formula; symmetry; theory; remark; result
Au6TaNbS8; P-4m2; r2SCAN+D3(BJ); -; formation energy per atom -0.40 eV per atom
CuLaPtY; No. 38; r2SCAN+SOC; -; "electronic DOS in a window of about ±0.2 eV centered on the Fermi energy 0.724 states/eV per atom; average band velocity magnitude at EF 3.979 10⁵ m/s"
ZnAgCu; P3m1; PBEsol; -; "electronic DOS in a window of about ±0.2 eV centered on the Fermi energy 0.264 states/eV per atom; average band velocity magnitude at EF 11.03 10⁵ m/s; Hill-averaged shear modulus GH 38.00 GPa; isotropic Young's modulus in the Voigt–Reuss–Hill (VRH) scheme 103.5 GPa; second-order elastic constant C11 186.9 GPa; second-order elastic constant C12 95.84 GPa"
Ba2ZrTaO6; P4/mmm; PBEsol+U; -; atomic volume 14.1 Å³/atom
AlAu₂Ta; No. 194; rev-vdW-DF2; doubtful: it includes the strain energy of another functional's geometry; formation energy per atom -0.02 eV per atom
AgLaZn₂; No. 166; PBEsol; -; "orientationally averaged ρλ figure of merit 12.97 10⁻¹⁶ Ω m²; ρ0λ within the basal plane 11.35 10⁻¹⁶ Ω m²; ρ0 × λ (∥ c) 18.15 10⁻¹⁶ Ω m²; Poisson's ratio (Voigt–Reuss–Hill average) 0.362; isotropic aggregate VP 3.547 km/s; polycrystalline transverse sound velocity 1.650 km/s"
Sc2NiAg; P4/mmm; SevenNet-0 (machine-learned potential); -; formation energy per atom -0.43 eV per atom
Al₃In₃N₅Sb; No. 8; r2SCAN; -; electronic DOS in a window of about ±0.4 eV centered on the Fermi energy 0.100 states/eV per atom
4H-Ge; P63/mmc; optPBE-vdW; -; theoretical band gap Eg 0.00 eV
NiPt5Co2; I4/mmm; LDA (VWN); -; net magnetic moment μ 0.77 μB per atom
AuMgY₂; No. 123; MACE-MPA-0 (machine-learned potential); -; atomic volume 25.4 Å³/atom
Sr2SnTe3; Immm; PET-OMAD-S (machine-learned potential); -; frequency of the lowest Γ-point optical mode (negative values denote imaginary frequencies) -43.24 1/cm
O₅Ru₂; No. 12; PBEsol; without LO-TO splitting; highest Γ-point phonon frequency 805 1/cm
Rb2VCl3F; Immm; LDA; not the ground state; theoretical band gap Eg 0.00 eV
Br₅SbSr₄; No. 12; r2SCAN; -; harmonic average of the effective mass of holes over crystal directions 0.637 m0
Au₂MgSi₂Zr; No. 187; r2SCAN+D3(BJ)-ATM; -; formation energy per atom -0.59 eV per atom